Computed values

tetragonal Mn2Na2SbAs (space group P4mm)
functional: r2SCAN
net moment: 0.00 μB/atom

tetragonal dimagnesium cobalt pentahydride
functional: PBE
volume: 8.1 Å³/atom